* hexagonal LuSF in P6₃/mmc: r2SCAN+rVV10 E_f -3.2 eV atom⁻¹
* cubic Laves phase Fe₂Lu: DFT-PBE E_f -0.2 eV atom⁻¹
* cubic AlPtLa in P2₁3: DFT-r2SCAN E_f -1.1 eV atom⁻¹
* tetragonal TaLiOF₄ in P4/n: r2SCAN+rVV10 E_f -3.4 eV atom⁻¹
* monoclinic OsAlLi₄O₆ in C2: DFT-r2SCAN E_f -2.2 eV atom⁻¹
* cubic ZrO₂ in Fm3̄m: r2SCAN+rVV10 E_f -3.8 eV atom⁻¹; vs observed: ZrO2 (α, monoclinic, P21/c): formation enthalpy -263.04 kcal/mol (single crystal, 298.15 K)
* ScMnBe4 in P63mc: DFT-r2SCAN E_f -0.2 eV atom⁻¹
* perovskite-type VCdO₃: r2SCAN+U E_f -2.0 eV atom⁻¹
* MnLu₂S₄ thiospinel: DFT-PBE E_f -1.6 eV atom⁻¹
* rhombohedral BeLiF₃ in R3̄c: r2SCAN0 E_f -3.4 eV atom⁻¹; vs observed: BeLiF3 (phase not stated): formation enthalpy -394.8 kcal/mol (298 K)
* CsKFe2S4 in P-1: DFT-r2SCAN E_f -1.1 eV atom⁻¹
* rhombohedral In₄CdP₄Se in R3m: HSEsol E_f -0.4 eV atom⁻¹
* rhombohedral VNiCl₆ in R3̄: r2SCAN+U E_f -1.1 eV atom⁻¹
* Mn6Fe3Se10 in C222: DFT-r2SCAN E_f -0.7 eV atom⁻¹
* β-RhLiO₂: DFT-PBE E_f -1.2 eV atom⁻¹
* tetragonal Pt₂WTa₄Sc in P4̄m2: DFT-PBE E_f -0.4 eV atom⁻¹
* hexagonal TaHfB₄ in P6/mmm: DFT-PBE E_f -0.8 eV atom⁻¹
* Na2RuNbO6 in C2/m: DFT-r2SCAN E_f -2.1 eV atom⁻¹
* rhombohedral Ni₁₂SrSi₆ in R3̄m: DFT-PBE E_f -0.5 eV atom⁻¹
* BaRuCl6 in R-3m: r2SCAN+rVV10 E_f -1.6 eV atom⁻¹
* Cs2NaLuF6 in Fm-3m: r2SCAN+rVV10 E_f -3.6 eV atom⁻¹
* orthorhombic FeMg₂H₄ in Cmcm: r2SCAN+rVV10 E_f -0.2 eV atom⁻¹
* orthorhombic CoVAs in Pnma, no spin: DFT-PBE E_f -0.4 eV atom⁻¹
* tetragonal CsSbClF₃ in I4̄2m: r2SCAN+rVV10 E_f -2.5 eV atom⁻¹
* Ba3SiTeS4 in Pnma: HSEsol E_f -1.9 eV atom⁻¹
* orthorhombic PdFe₃B₂ in Fmm2: DFT-r2SCAN E_f -0.1 eV atom⁻¹
* rhombohedral SnPbF₆ in R3̄: optB86b-vdW E_f -2.6 eV atom⁻¹
* trigonal Cu₂HfP₂ in P3̄m1: DFT-HSE06 E_f -0.7 eV atom⁻¹
* triclinic PClF₂ in P1̄: r2SCAN+D4 E_f -1.9 eV atom⁻¹
* orthorhombic MnSO₄ in Cmcm: DFT-PBE E_f -1.4 eV atom⁻¹; vs observed: formation enthalpy -254.6 kcal/mol (298 K, evaluated from literature data)
* BeMoN2 in P63mc: DFT-r2SCAN E_f -0.9 eV atom⁻¹
* rhombohedral ZnRe in R3̄m: DFT-r2SCAN E_f 0.0 eV atom⁻¹